Computed values

formula & symmetry & case & method & V/N [Å3/atom] \\
\hline
Al4As3Ga2P3 & Pmm2 & - & PBEsol & 21.5 \\
ordered Mg0.25Hg0.75Te & P3m1 & - & PBEsol & 34.3 \\
CoPdNi4 & P3m1 & +1.2% uniaxial strain along [11-20] & r2SCAN & 11.5 \\
PtS3Se3Sn2 & P3m1 & uniaxially strained by -1.2% along [0001] & rVV10 & 23.4 \\